First-principles data

Calculations on vacancy-mediated migration of Mo in OsAl (Pm-3m, No. 221) (substituting for Al, as a complex with a vacant Al site) with PBEsol on r²SCAN geometries (remark: the same calculation in r2SCAN missed its lab check) yield a diffusion activation energy at constant vacancy concentration of 4.89 eV.
Calculations on vacancy-mediated migration of Re in TaB<sub>2</sub> (P6/mmm, No. 191) (substituting for Ta, as a complex with a vacant Ta site) with RPBE on r²SCAN geometries (remark: the same calculation in r2SCAN missed its lab check) yield a diffusion activation energy at constant vacancy concentration of 4.70 eV.
Calculations on vacancy-mediated migration of Co in ScAl (Pm-3m, No. 221) (substituting for Sc, as a complex with a vacant Sc site) with RPBE on r²SCAN geometries (remark: the same calculation in r2SCAN missed its lab check; the whole cell distorts, so it may depend on the cell's size; may not be converged with the cell's size) yield a diffusion activation energy at constant vacancy concentration of 1.18 eV.
With PBEsol on r²SCAN geometries, we obtain for Rh migration by the vacancy mechanism in WSi2 (I4/mmm) (on W's site, paired with a vacancy of W) (remark: the same calculation in r2SCAN missed its lab check; may not be converged with the cell's size; an upper bound) a diffusion activation energy at constant vacancy concentration of 6.45 eV.
Calculations on vacancy-mediated migration of Pd in TaC (Fm-3m, No. 225) (substituting for C, as a complex with a vacant C site) with optB86b-vdW on r²SCAN geometries (remark: the same calculation in r2SCAN missed its lab check) yield a diffusion activation energy at constant vacancy concentration of 3.15 eV.
Calculations on vacancy-mediated migration of Ir in ZrSi<sub>2</sub> (Cmcm, No. 63) (Zr-site substitution with a V_Zr partner, c < a < b setting) with r²SCAN (remark: this method missed its lab check; an upper bound) yield a diffusion activation energy at constant vacancy concentration of 3.44 eV.
Calculations on vacancy-mediated migration of Ga in Ni<sub>2</sub>Si (Pnma, No. 62) (Ni-substitutional, in a pair with V_Ni, axes chosen so that c > a > b) with RPBE on r²SCAN geometries (remark: the same calculation in r2SCAN missed its lab check) yield a diffusion activation energy at constant vacancy concentration of 0.80 eV.
Calculations on vacancy-mediated migration of K in RuTi (Pm-3m, No. 221) (substituting for Ru, as a complex with a vacant Ru site) with PBEsol on r²SCAN geometries (remark: the same calculation in r2SCAN missed its lab check) yield a diffusion activation energy at constant vacancy concentration of 3.50 eV.
Calculations on vacancy-mediated migration of Ga in NbC (Fm-3m, No. 225) (substituting for Nb, as a complex with a vacant Nb site) with optB86b-vdW on r²SCAN geometries (remark: the same calculation in r2SCAN missed its lab check) yield a diffusion activation energy at constant vacancy concentration of 4.40 eV.
Calculations on vacancy-mediated migration of Zn in Ru<sub>2</sub>Al<sub>3</sub> (I4/mmm, No. 139) (substituting for Ru, as a complex with a vacant Ru site) with PBEsol on r²SCAN geometries (remark: the same calculation in r2SCAN missed its lab check; an upper bound) yield a diffusion activation energy at constant vacancy concentration of 2.93 eV.
With RPBE on r²SCAN geometries, we obtain for vacancy-mediated migration of Ag in AuAl<sub>2</sub> (Fm-3m, No. 225) (substituting for Al, as a complex with a vacant Al site) (remark: the same calculation in r2SCAN missed its lab check) a diffusion activation energy at constant vacancy concentration of 0.78 eV.
Calculations on vacancy-mediated migration of Ti in Ta<sub>2</sub>C (P-3m1, No. 164) (substituting for Ta, as a complex with a vacant Ta site) with optB86b-vdW on r²SCAN geometries (remark: the same calculation in r2SCAN missed its lab check) yield a diffusion activation energy at constant vacancy concentration of 3.09 eV.